Formula, Space group, Case, Theory, Remark, Result
alpha-Al2O3, -, "point defect C_Al, charge +3, C1 but nearly C3 symmetry, local vibrational mode: the 3rd highest of 3, mostly of atoms other than the defect's C", PBEsol at r2SCAN's lattice, "its lab check passed, but had no case like this", mode frequency (harmonic) 1034 1/cm
gas-phase ion-pair formation e⁻ + Te(SiMe3)F → TeF⁻ + SiMe3⁺ + e⁻, -, -, CCSD(T)//ωB97X-D3(BJ), not checked against measurements, thermochemical threshold at 0 K 6.94 eV
H/Si(111) at a coverage of one H on every top-layer Si atom, -, "etch step (*Si)SiH(OH)2 + HCl(g) → *SiH + SiHCl(OH)2(g) (HCl breaking the last Si-Si back bond), 1.15 nm² slab model", transition-state theory on HSE06-D3(BJ)//r2SCAN+rVV10, r2SCAN+rVV10 missed its lab check on barriers, log10 of the elementary-step rate per free surface site in s⁻¹ from the gas at p = 1 Torr and T = 25 °C -15.2; log10 of the elementary-step rate per free surface site in s⁻¹ from the gas at p = 1 Torr and T = 250 °C -7.9; log10 of the elementary-step rate per free surface site in s⁻¹ from the gas at p = 1 Torr and T = 600 °C -3.9; base-10 logarithm of the first-order rate constant in s⁻¹ for reaction of the adsorbed reactant at 25 °C -10.6; base-10 logarithm of the first-order rate constant in s⁻¹ for reaction of the adsorbed reactant at 250 °C -1.2; base-10 logarithm of the first-order rate constant in s⁻¹ for reaction of the adsorbed reactant at 600 °C 3.7
activated complex of the gas-phase reaction in which SiHCl3 silylates WF6 to yield W(SiCl3)F5 and HF, -, on the singlet potential energy surface, ωB97X-D3(BJ), -, bond-forming H···F distance 1.14 angstrom; H–F Mayer bond order (forming bond) 0.43
methyl-functionalized amorphous SiO2 (model of SiOCH) with 2.8 Si-CH3/nm² and 1.4 OH/nm², -, "reaction [C8H18O3P]* + Ru(tmm)(CO)3 → [C8H18O3P]Ru(tmm)(CO)2* + CO (Ru(tmm)(CO)3 = tricarbonyl(trimethylenemethane)ruthenium) at a full inhibitor layer of octylphosphonic acid (bound by OctPO3H2 + OH* → PC8H18O3* + H2O; 0.7 per nm²), slab cell with a surface area of 1.45 nm²", HSE06-D3(BJ)//r2SCAN+rVV10, not checked against measurements; an unconfirmed saddle; one patch of a glass that a learned potential made; the slab may have a lower form, transition-state energy relative to the separated reactants 1.32 eV; energy barrier with respect to the adsorbed state 2.04 eV
monoclinic HfO2, P21/c, "Si on Hf's site next to Sn on Hf's site, charge +1, C1 symmetry, atom: the defect's Si, with 4 O as neighbours", DFT (r2SCAN), -, "Einstein wavenumber ν̃_E in the stiffest direction with the remaining atoms held fixed 661 1/cm; ν̃_E (intermediate-stiffness axis, all other atoms fixed) 610 1/cm; single-atom vibrational frequency in the softest direction with all other atoms frozen 507 1/cm"
gas-phase dissociative electron attachment e⁻ + HfCl4(NMe3) → HfCl3(NMe3) + Cl⁻, -, -, r2SCAN-D4//ωB97X-D3(BJ), not checked against measurements, thermochemical threshold at 0 K 1.53 eV
bare TiN(100) surface, -, "reaction RuCp2 → C10H9Ru* + H* (by C-H scission, with the H going to the surface's N; RuCp2 = bis(cyclopentadienyl)ruthenium) at a full inhibitor layer of 3-hexyne (bound by hexyne → C6H9* + ½ H2; 2.8 per nm²), slab cell with a surface area of 1.78 nm²", r2SCAN+rVV10, a spectator ligand has slipped on or left its metal; an unconfirmed saddle, "Bader atomic charge of the Ti atom taking part in the reaction, at the transition state 1.89 e; Bader atomic charge of the N atom taking part in the reaction, at the transition state -1.70 e; Bader atomic charge of the C atom taking part in the reaction, at the transition state -0.44 e; Bader atomic charge of the H atom taking part in the reaction, at the transition state 0.35 e"
superlattice of alternating rutile TiO2 and ZrO2 layers in the (100) orientation, -, "1 and 1 cation planes in turn, stress-free, space group Cmc21, the ideal rutile cell's axes", DFT (LDA), "the same calculation in r2SCAN+rVV10 missed its lab check; the cell is polar, so this may be a frozen ferroelectric's response; undoped rutile TiO2 comes out much too soft", soft TO mode frequency for E ∥ a 184 1/cm; soft-mode frequency along the b axis 184 1/cm; soft-mode frequency along the c axis 54 1/cm; fractional soft-mode contribution to ε_ion along a 0.40; soft-mode fraction of the ionic dielectric constant along b 0.40; relative weight of the soft mode in the phonon part of the permittivity (E ∥ c) 0.24
amorphous TiO2 with 4.1 OH per nm², -, "reaction O-H* + Ru(tmm)(CO)3 → O-Ru(CO)3(tmm·H)* (Ru(tmm)(CO)3 = tricarbonyl(trimethylenemethane)ruthenium) at a full inhibitor layer of aniline (bound by aniline + OH* → C6H6N* + H2O; 2.7 per nm²), less one molecule per cell,, 1.46 nm² cell", rev-vdW-DF2//r2SCAN+rVV10, not checked against measurements; an unconfirmed saddle; one patch of a glass that a learned potential made, "transition-state energy relative to the separated reactants 0.47 eV; energy barrier with respect to the adsorbed state 1.11 eV; ETS(inhibited) − ETS(uninhibited), each at its best site 0.11 eV"
gas-phase reaction TaF5 + H2O2 → Ta(OOH)F4 + HF, -, -, transition-state theory with Eckart tunneling on PW6B95-D3(BJ)//ωB97X-D3(BJ), the same calculation in ωB97M-V missed its lab check on rates, log₁₀ of the rate coefficient in cm³ molecule⁻¹ s⁻¹ at 100 °C in the high-pressure limit -17.0; log₁₀ of the rate coefficient in cm³ molecule⁻¹ s⁻¹ at 200 °C in the high-pressure limit -16.3; log₁₀ of the rate coefficient in cm³ molecule⁻¹ s⁻¹ at 300 °C in the high-pressure limit -15.8; log₁₀ of the rate coefficient in cm³ molecule⁻¹ s⁻¹ at 400 °C in the high-pressure limit -15.4
3R-MoS2, R3m, point defect Mg_Mo, hybrid DFT (HSE06), -, most positive stable charge 0.00 e